DFT results

Formula & Symmetry & System & Theory & γ$_{surf}$ [J/m2] \\
\hline
Y$_2$Ge (yttrium germanide) & Pnma & (2 0 1)-oriented surface & r2SCAN & 1.07 \\